{"formula": "SiO2 (amorphous, surface OH: 4.1 nm⁻²)", "case": "band of the antisymmetric C-H stretch of CH2 bonded to two C (one mode per cell) at the reacting site before the step O-H* + O-Ru(EtCp)* → (O)2Ru* + EtCpH (earlier: Ru(EtCp)(dmpd) binds at O-H and loses dmpd as Hdmpd; dmpd = 2,4-dimethylpentadienyl), A_cell = 1.5 nm²", "xc": "rev-vdW-DF2", "remark": "one small patch, and a learned potential made the glass", "mean bond distance of the stretching bonds [Å]": 1.105}
{"formula": "clean β-Si3N4(0001) surface", "case": "band of the N-C stretch of CH3 bonded to N (mixed with the C-C stretch of CH3 bonded to C; the lower in wavenumber of 2 such; one mode per cell) at the reacting site after the step Hf(NEtMe)4 → Hf(NEtMe)3* + NEtMe*, A_cell = 1.5 nm²", "xc": "GGA-PBEsol", "remark": "the product may have lower forms", "mean bond distance of the stretching bonds [Å]": 1.487}